DFT results

SnTi3O8 (Immm) was studied in r2SCAN0 (remark: doubtful: it includes the strain energy of another functional's geometry), where its energy of mixing from SnO2 and TiO2 in the P42/mnm structure equals 25.69 meV/atom.